| crystal | space group | functional | result |
|---|---|---|---|
| rubidium cadmium trifluoride | R-3c | r2SCAN | mean electron mass 0.46 electron masses |
| tantalum arsenide | P-6m2 | r2SCAN | absorption of a small sphere in water (400 to 700 nm) 11 μm²/μm³; absorption of a small sphere in water (700 to 1350 nm) 2.9 μm²/μm³ |
| Mg3MnCl8 | R-3m | r²SCAN+U+rVV10 | mean Bader basin volume (Mg) 5.4 Å³; mean Bader basin volume (Mn) 11.1 Å³; mean Bader basin volume (Cl) 29.9 Å³ |
| Na2MnCl6 | R-3 | r²SCAN+U+rVV10 shifted to the HSE06 gap | refractive index at 589 nm (across c) 2.41; refractive index at 589 nm (along c) 2.50 |
| Mg5Ag6 | Immm | r2SCAN | volume 18.7 Å³ per atom |
| Bi4GeTe7 | P-3m1 | r²SCAN+rVV10 shifted to the HSE06 gap | refractive index at 589 nm (across c) 7.03; refractive index at 589 nm (along c) 7.86 |
| Li3HfV2Se6 | C2/m | r²SCAN shifted to the HSE06 gap | electronic permittivity 8.93 |
| UBrCl2 | Cmcm | r²SCAN+rVV10 | mean Bader charge (U) 2.10 e; mean Bader charge (Br) -0.66 e; mean Bader charge (Cl) -0.72 e |
| Mg3Ti2O7 | Cmc2_1 | r²SCAN shifted to the HSE06 gap | refractive index at 589 nm (along a) 2.15; refractive index at 589 nm (along b) 2.15; refractive index at 589 nm (along c) 2.13 |
| Tb4Sb3 | I-43d | r²SCAN+rVV10 | interband ε2 (3 eV) 12; interband ε2 (5 eV) 11 |
| Ca2La2Sb2N | I4/mmm | r²SCAN+rVV10 | shear modulus 38.4 GPa; Young's modulus 96.0 GPa; Poisson ratio 0.25; density 5.43 g/cm³; hydrostatic bulk modulus 64.3 GPa; universal anisotropy index 0.67 |
| Rb2NaUSe4 | P2/m | r²SCAN+rVV10 | field gradient Vzz (Na) 0.31 ×10²¹ V/m²; field gradient's asymmetry (Na) 0.80; quadrupole coupling size (Na) 0.770 MHz; highest NQR line (Na) 0.424 MHz |